Simulation summary

interstitial H near the interface of amorphous La2O3 on amorphous HfO2 (0.7 Å into the amorphous La2O3 from interface 1, bonded to 1 O at charge +1, bonded to 1 Hf + 2 La at charge -1) was studied in DFT-r2SCAN (remark: one site in one model; a metastable level in HSE06; not converged with the cell's size; the same calculation in HSE06 missed its lab check), where its Fermi level above the amorphous La2O3 VBM at which charge states 0 and -1 have equal formation energy equals 0.52 eV.